{"compound": "cubic CoSi2", "space_group": "Fm-3m", "system": "fluorine atoms randomly occupying cobalt lattice sites, 5.8 per 100 lattice sites, or 17% of the Co sites", "method": "GGA-PBEsol", "remark": "many defects may have changed form on relaxing; not fully relaxed", "Fermi-level DOS per atom [states/(eV atom)]": 0.23}
{"compound": "cubic Rh", "space_group": "Fm-3m", "system": "silver atoms randomly occupying rhodium lattice sites, 2.9 per 100 lattice sites", "method": "r2SCAN on PBEsol geometries", "Fermi-level DOS per atom [states/(eV atom)]": 1.2}
{"compound": "tetragonal Os2Al3", "space_group": "I4/mmm", "system": "free-standing (110) nanofilm (thickness 1.1 nm), 5 atomic layers", "method": "PBEsol on rescaled r2SCAN geometries", "Fermi-level DOS per atom [states/(eV atom)]": 0.763}
{"compound": "cubic NiAl", "space_group": "Pm-3m", "system": "unsupported nanowire of diameter 1.92 nm with its axis along [111], made, 122 atoms per repeat, as Al61Ni61", "method": "r²SCAN", "Fermi-level DOS per atom [states/(eV atom)]": 0.514}
{"compound": "CuAl2", "space_group": "I4/mcm", "system": "randomly placed Ag atoms on Al sites, 6.2 per 100 lattice sites, or 9% of the Al sites", "method": "r2SCAN on PBEsol geometries", "Fermi-level DOS per atom [states/(eV atom)]": 0.33}
{"compound": "cubic Cu", "space_group": "Fm-3m", "system": "free-standing (110) nanofilm (thickness 1.14 nm), 9 atomic layers, with 5.5 Cl atoms/nm² adsorbed in an ordered layer on the top face", "method": "PBEsol on rescaled r2SCAN geometries", "Fermi-level DOS normalized per conductor atom [states/(eV atom)]": 0.338}
{"compound": "orthorhombic HfSi2", "space_group": "Cmcm", "system": "free-standing (110) nanofilm (thickness 0.83 nm), 14 atomic layers, both faces Si-terminated and cut 0.38 Å above the next Si layer", "method": "RPBE on rescaled r2SCAN geometries", "Fermi-level DOS per atom [states/(eV atom)]": 0.346}
{"compound": "tetragonal FeSi2", "space_group": "P4/mmm", "system": "silicon atoms randomly occupying iron lattice sites, 6.2 per 100 lattice sites, or 19% of the Fe sites, begun with parallel moments", "method": "LDA on PBEsol geometries", "remark": "a cell changed shape, which a film might not allow", "Fermi-level DOS per atom [states/(eV atom)]": 0.41}